Calculations on the (001) face of orthorhombic UPt (space group Cmcm) (4.0 Å slab) with DFT-PBEsol yield an electron work function of 3.85 eV.
Calculations on N substituting for O (3-fold site) in antarcticite (CaH12O6Cl2) (1 of 12 replaced) with DFT-PBEsol yield a substitution energy E_sub of 4.39 eV.
With r²SCAN+rVV10, we obtain for a neutral N vacancy in cubic Fe7GaN2 (space group Fm-3m) (40-atom supercell) a DOS near EF (about ±0.4 eV) of 0.684 states/eV per atom, a spin polarisation in the vicinity of the Fermi level of -64.02 % and a maximum local spin moment of 3.109 μB.
With SevenNet-0 (machine-learned potential), we obtain for rhombohedral Ca3Ag2Zn7 (space group R-3m) an elastic stiffness constant C44 of 11.10 GPa, an isotropic Poisson ratio (VRH) of 0.384, an isotropic aggregate VP of 3.474 km/s, a polycrystalline transverse sound velocity of 1.508 km/s and a Debye characteristic temperature from elastic data of 187.8 K.
With DFT-PBEsol, we obtain for Gd substituting for Y (14-fold site) in orthorhombic Y3CTe (space group Cmcm) (1 of 18 replaced) a lattice constant a of 3.809 Å, a b of 12.31 Å, a lattice constant c of 9.632 Å, an average nearest-neighbor distance at the 2-coordinate dopant site of 2.486 Å and a ΔV_atom/V_atom of 0.047 %.
Calculations on K substituting for Sc in monoclinic wolframite ScNbO4 (1 of 8 replaced) with MS-PBEl (remark: doubtful: it includes the strain energy of another functional's geometry) yield a substitution energy E_sub of 9.19 eV.
Calculations on rhombohedral In2Al3P3Sb2 (space group R3m) with DFT-HSE06 (remark: doubtful: it includes the strain energy of another functional's geometry) yield a heat of formation of -0.33 eV/atom.
With DFT-PBEsol, we obtain for Hf substituting for Ti in hexagonal Ti3Cr2Si3 (space group P6_3/mcm) (1 of 12 replaced) a DOS near EF (about ±0.4 eV) of 0.763 states/eV per atom.
Calculations on Ga5AlN5As (space group P3) with DFT-HSE06 yield a calculated maximum gap around the Fermi energy of 2.415 eV and a calculated HOMO-LUMO gap of 2.415 eV.
With DFT-r2SCAN, we obtain for Sn substituting for Al (site 1 of 2) in orthorhombic MnGaAl (space group Amm2) (1 of 12 replaced) a DOS near EF (about ±0.4 eV) of 0.422 states/eV per atom, a spin polarisation in the vicinity of the Fermi level of -14.84 %, a total spin magnetic moment of the cell of 23.86 μB and a maximum local spin moment of 2.491 μB.
Calculations on the (110) surface of Ta3Ag2 (space group I4/mmm) (4.7 Å film) with DFT-PBEsol (remark: doubtful) yield a DOS near EF (about ±0.2 eV) of 0.745 states/eV per atom.
With DFT-HSE06, we obtain for the (010) face of monoclinic PdAu6In2 (space group C2/m) (8.2 Å slab) a calculated Eg of 0.00 eV.
Calculations on monoclinic Hg2ZnSeTe2 (space group Cm) with HSE03 yield a calculated direct gap Eg,dir of 0.292 eV.
Calculations on tetragonal YInBi2 (space group P4/mmm) with DFT-HSE06 yield a DOS near EF (about ±0.2 eV) of 0.402 states/eV per atom and a ⟨vF⟩ of 8.536 10⁵ m/s.
With DFT (LDA), we obtain for a two-dimensional (2D) nanosheet of rhombohedral PbSnSe2 (space group R3m) (layer number N = 1) (remark: doubtful) an electron affinity χ of 5.18 eV.
With DFT-PBEsol, we obtain for the (110) face of tetragonal TaNb2As (space group I-4) (14.5 Å slab) a DOS near EF (about ±0.2 eV) of 0.812 states/eV per atom.
With DFT-r2SCAN, we obtain for the (100) surface of Zr4PtZn (space group C2/m) (16.3 Å film) (remark: doubtful: it includes the strain energy of another functional's geometry) a γ_surf of 2.16 J/m2.
With DFT-HSE06, we obtain for the (010) face of monoclinic Rb2P2MnS6 (space group P2_1/c) (18.3 Å slab) an E_vac − E_VBM of 5.15 eV.
Calculations on tetragonal CrFeCo2 (space group P4/mmm) with DFT-r2SCAN (remark: doubtful) yield a DOS near EF (about ±0.4 eV) of 0.617 states/eV per atom, a spin polarisation in the vicinity of the Fermi level of -85.91 % and a maximum local spin moment of 3.136 μB.
With HSEsol+SOC, we obtain for cubic Cs2KInCl6 (space group Fm-3m) a calculated Eg of 4.91 eV.
Calculations on a (100) slab of LaCoNiAs2 (thickness ~8 Å, Nd replacing the outermost La atoms) with DFT-PBEsol yield a net magnetic moment μ of 0.44 Bohr magnetons per atom.
With MACE-MPA-0 (machine-learned potential), we obtain for Pd substituting for Ta (site 1 of 3) in hexagonal TaSe2 (space group P-6m2) (1 of 16 replaced) (remark: doubtful: it includes the strain energy of another functional's geometry) a substitution energy E_sub of 2.35 eV.
Calculations on trigonal TaMo4CN4 (space group P3m1) with DFT-HSE06 yield a DOS near EF (about ±0.4 eV) of 0.338 states/eV per atom.
Calculations on the (010) face of monoclinic Pb3Sn2S2Te3 (space group Cm) (6.5 Å slab) with DFT-HSE06 yield a calculated Eg of 0.72 eV.
Calculations on cubic CsRbCa2H6 (space group Fm-3m) with DFT-PBEsol yield an isotropic aggregate VP of 4.368 km/s, a polycrystalline transverse sound velocity of 2.718 km/s and a Debye characteristic temperature from elastic data of 338.5 K.
Calculations on L12 TiAl3 with DFT-r2SCAN yield a lattice constant a of 3.956 Å, a mass density of 3.455 g/cc, an average nearest-neighbor distance of 2.797 Å and a shortest nearest-neighbor distance of 2.797 Å. Experiment gives it a = 3.972 Å (metastable L1_2, AuCu3 type, made by splat cooling). Experiment gives TiAl3 (I4/mmm) a density of 3.35 g/cm³.
With vdW-DF3-opt1, we obtain for the (100) face of orthorhombic ZrPd2Cu (space group Pmmn) (6.8 Å slab) a DOS near EF (about ±0.2 eV) of 0.360 states/eV per atom.
With DFT-HSE06, we obtain for the (101) face of tetragonal Y5PtZn4 (space group P4/mmm) (10.4 Å slab) a DOS near EF (about ±0.2 eV) of 0.654 states/eV per atom.
Calculations on the (110) surface of YScAuAg (space group F-43m) (7.4 Å film) with r²SCAN+D3(BJ)-ATM yield a DOS near EF (about ±0.2 eV) of 0.894 states/eV per atom.
Calculations on the (010) face of monoclinic SrAuSbSe3 (space group P2_1/m) (4.0 Å slab) with DFT-r2SCAN (remark: doubtful: it includes the strain energy of another functional's geometry) yield a γ_surf of 0.31 J/m2.
With PET-OMat-S (machine-learned potential), we obtain for a neutral Ge vacancy in tetragonal MgLa2Ge2 (space group P4/mbm) (30-atom supercell, referenced to the pure elements) an E_f of 2.14 eV.
Calculations on monoclinic Fe3Co2PtNi6 (space group Pm) with EAM (force field) (remark: doubtful: it relaxed to a cell whose proportions differ from the given one's by over 8%) yield a bulk modulus of 171 GPa.